| compound | theory | work function Φ of the contact [eV] |
|---|---|---|
| monolayer WSi₂N₄/Nb (110) interface | r²SCAN+rVV10 | 4.65 |